DFT results

We ran r2SCAN+rVV10 on one H2 molecule in a-Sc2O3 (at one cell's bottleneck, in a ring of 3 Sc and 3 O atoms, centred 1.8 Å from the nearest atom of the undisturbed glass, closest contact H to Sc 1.94 Å, at the transition state) (remark: a learned potential made the glass; for the intact gas, which may also react with the glass) and found that its ω_harm of the guest (highest mode, fixed host) is 4040 1/cm, its harmonic vibrational frequency of the guest's 2nd highest mode with the glass atoms frozen is 1480 1/cm, its 3rd highest harmonic frequency of the guest (host atoms fixed) is 1220 1/cm, its rigid-host harmonic frequency ω of guest mode 4 (in descending order of frequency) is 1010 1/cm and its rigid-host harmonic frequency ω of guest mode 5 (in descending order of frequency) is 770 1/cm.
When one N2 molecule in amorphous MgSiO3 (at one cell's bottleneck, in a ring of 3 Mg, 3 Si and 6 O atoms, centred 1.86 Å from the nearest atom of the undisturbed glass, closest contact N to O 2.41 Å, at the transition state) is calculated with r2SCAN+rVV10 (remark: a learned potential made the glass; bonds of the glass change; one of the path's saddles is unconfirmed, so the barrier may be too low; a lower path may be missing), the ω_harm of the guest (highest mode, fixed host) is 2420 1/cm, the harmonic vibrational frequency of the guest's 2nd highest mode with the glass atoms frozen is 380 1/cm, the 3rd highest harmonic frequency of the guest (host atoms fixed) is 310 1/cm, the rigid-host harmonic frequency ω of guest mode 4 (in descending order of frequency) is 240 1/cm and the rigid-host harmonic frequency ω of guest mode 5 (in descending order of frequency) is 210 1/cm.
When one triplet O2 molecule in a-Ta2O5 (lowest-energy interstitial site of one cell, centre 2.25 Å from the nearest pristine host atom, shortest nonbonded contact O···O 2.41 Å, static configuration) is calculated with r2SCAN+rVV10 (remark: a learned potential made the glass; the search can miss sites where the gas takes an electron or reacts), the ω_harm of the guest (highest mode, fixed host) is 1640 1/cm, the harmonic vibrational frequency of the guest's 2nd highest mode with the glass atoms frozen is 240 1/cm, the 3rd highest harmonic frequency of the guest (host atoms fixed) is 230 1/cm, the rigid-host harmonic frequency ω of guest mode 4 (in descending order of frequency) is 200 1/cm, the rigid-host harmonic frequency ω of guest mode 5 (in descending order of frequency) is 150 1/cm and the rigid-host harmonic frequency ω of guest mode 6 (in descending order of frequency) is 60 1/cm.
We ran r2SCAN+rVV10 on one He atom in amorphous LaAlO3 (at one cell's lowest site, centred 2.5 Å from the nearest atom of the undisturbed glass, closest contact He to O 2.53 Å, at rest) (remark: a learned potential made the glass) and found that its ω_harm of the guest (highest mode, fixed host) is 350 1/cm, its harmonic vibrational frequency of the guest's 2nd highest mode with the glass atoms frozen is 300 1/cm and its 3rd highest harmonic frequency of the guest (host atoms fixed) is 250 1/cm.
When one H2 molecule in a-Y2Si2O7 (at one cell's bottleneck, in a ring of 3 Y, 3 Si and 6 O atoms, centred 1.97 Å from the nearest atom of the undisturbed glass, closest contact H to O 1.90 Å, at the transition state) is calculated with r2SCAN+rVV10 (remark: a learned potential made the glass), the ω_harm of the guest (highest mode, fixed host) is 4380 1/cm, the harmonic vibrational frequency of the guest's 2nd highest mode with the glass atoms frozen is 850 1/cm, the 3rd highest harmonic frequency of the guest (host atoms fixed) is 730 1/cm, the rigid-host harmonic frequency ω of guest mode 4 (in descending order of frequency) is 650 1/cm and the rigid-host harmonic frequency ω of guest mode 5 (in descending order of frequency) is 390 1/cm.
When one He atom in silicon-rich hydrogenated amorphous silicon nitride (SiN:H) with 13% H (modelled as Si52N56H16) (at one cell's lowest site, centred 2.48 Å from the nearest atom of the undisturbed glass, closest contact He to H 2.51 Å, at rest) is calculated with r2SCAN+rVV10 (remark: the glass is a bond-switching model), the ω_harm of the guest (highest mode, fixed host) is 190 1/cm, the harmonic vibrational frequency of the guest's 2nd highest mode with the glass atoms frozen is 120 1/cm and the 3rd highest harmonic frequency of the guest (host atoms fixed) is 80 1/cm.
We ran r2SCAN+rVV10 on one Ar atom in a-TiSi2O6 (at rest in the deepest energy well of a single cell, centered 3.26 Å from the closest atom of the undisturbed matrix, with a closest contact of 3.33 Å between Ar and O) (remark: a learned potential made the glass; bonds of the glass change) and found that its ω_harm of the guest (highest mode, fixed host) is 70 1/cm, its harmonic vibrational frequency of the guest's 2nd highest mode with the glass atoms frozen is 50 1/cm and its 3rd highest harmonic frequency of the guest (host atoms fixed) is 30 1/cm.
When one N2 molecule in a-TiO2 (at rest in the deepest energy well of a single cell, centered 2.24 Å from the closest atom of the undisturbed matrix, with a closest contact of 2.36 Å between N and Ti) is calculated with r2SCAN+rVV10 (remark: a learned potential made the glass; bonds of the glass change), the ω_harm of the guest (highest mode, fixed host) is 2490 1/cm, the harmonic vibrational frequency of the guest's 2nd highest mode with the glass atoms frozen is 410 1/cm, the 3rd highest harmonic frequency of the guest (host atoms fixed) is 250 1/cm, the rigid-host harmonic frequency ω of guest mode 4 (in descending order of frequency) is 220 1/cm, the rigid-host harmonic frequency ω of guest mode 5 (in descending order of frequency) is 190 1/cm and the rigid-host harmonic frequency ω of guest mode 6 (in descending order of frequency) is 190 1/cm.